Task: estimate the r2SCAN+rVV10 result for the orthorhombic Tl3In2O5(OH)5(001) surface [Pmn21, no. 31] (remark: may be polar).
Answer: surface energy 0.94 J/m2

Task: estimate the DFT-HSE06 result for tetragonal Ba3Mn4Zn4As4Te5 [P-4m2, no. 115].
Answer: computed least direct gap 1.24 eV and computed band gap with spin-orbit coupling 1.14 eV

Task: estimate the DFT-HSE06 result for FeS [P-62m].
Answer: computed least direct gap 2.32 eV
Experiment gives FeS (P-62c) a band gap of 0.1 eV (p-type).

Task: estimate the r2SCAN+U result for copper molybdate-III [P-1, no. 2].
Answer: bulk modulus 110 GPa
Measurements on it find a bulk modulus of 62 GPa (α, powder, third-order Birch-Murnaghan fit, B0' = 5.1, high-pressure XRD).

Q: What does r2SCAN+U give for orthorhombic MnZrO3 [Ibca, no. 73]?
A: The formation energy is -3.06 eV/atom.

Q: What does r2SCAN+rVV10 give for monoclinic RhNb2O7 [C2/c, no. 15]?
A: The magnetic moment is 0.00 μB/atom.

Q: What does r2SCAN+rVV10 give for Mg3Mo2O8F2 [R-3m]?
A: The formation energy is -2.67 eV/atom.

Q: What does DFT-r2SCAN give for hexagonal ThMgFe8B2 [P6/mmm, no. 191]?
A: The formation energy is -0.08 eV/atom.

Task: estimate the DFT-r2SCAN result for orthorhombic Ba3Pb2(BO3)3Cl [C2221, no. 20].
Answer: electronic permittivity by r2SCAN 3.57

Task: estimate the DFT-HSE06 result for tetragonal CaBr2F8 [I422, no. 97].
Answer: computed least direct gap 4.91 eV

Q: What does r2SCAN+rVV10 give for rhombohedral GeV2S5 [R-3m, no. 166]?
A: The volume is 18.5 Å³/atom.

Task: estimate the r2SCAN+rVV10 result for triclinic ZnSeF6 [P-1, no. 2].
Answer: density 3.85 g/cm³, energy above competing phases 88 meV/atom and cohesive energy 3.25 eV/atom